With DFT (r2SCAN), we obtain for the (021) surface of Ag3PbF6 (Cmmm) a surface energy of 0.13 J m-2.

Calculations on Pd5Ge2 (C2/c) with linear response in r²SCAN yield a total EPC strength of 0.463.

With r²SCAN+U, we obtain for CuNbO$_{3}$ (R3c) a density ρ of 6.08 g/cm3 and an energy relative to the most stable decomposition products of 53 meV atom⁻¹.

With r²SCAN, for the best-conducting or the mean polarisation, we obtain for Y2Fe2Ni15 (R-3m) a lowest plasmon energy ħω_p (highest-conductivity or averaged polarization) of 8.71 eV.

Calculations on CaNb$_{2}$O$_{4}$ (Pbcn) with DFT (r2SCAN) yield a theoretical bandgap energy of 1.65 eV.

With hybrid DFT (HSE06), we obtain for AuScS$_{2}$ (R$\bar{3}$m) a net magnetic moment μ of 0.00 Bohr magnetons per atom.

Calculations on MoB3 (R-3m) with DFT (r2SCAN) yield an atomic volume of 9.2 Å^3/atom.

With anisotropic Eliashberg theory in r²SCAN, we obtain for Pd$_{7}$InAs$_{2}$ (I4/mmm) a superconducting transition temperature from anisotropic Eliashberg theory in r2SCAN, including any correction for spin-orbit coupling of 0.2 K.

Calculations on BeO (P4$_{2}$/mnm) with DD-RSH-CAM yield a theoretical DD-RSH-CAM E$_{g}$(min. direct) − E$_{g}$(fundamental) of 0.04 eV.

With DFT (r2SCAN), we obtain for Li10BaMg2 (Fmmm) a modulus of rigidity of 7 GPa and a tensile modulus of 17 GPa.

Calculations on Cu$_{2}$NiSiO$_{5}$ (C2/m) with Boltzmann equation in r²SCAN+U yield a coherence fraction κ$_{C}$/κ$_{L}$ at 300 K (r2SCAN+U, BTE) of 5.34 % and a mean relative phonon linewidth at 300 K (BTE, r2SCAN+U) of 2.26 %.

With DFT (r2SCAN), we obtain for TaPd$_{5}$ (Cmmm) a density ρ of 13.00 g/cm3, an energy relative to the most stable decomposition products of -11 meV atom⁻¹, a cohesive energy per atom of 5.13 eV/atom and a DOS at the Fermi level of 0.47 per eV per atom.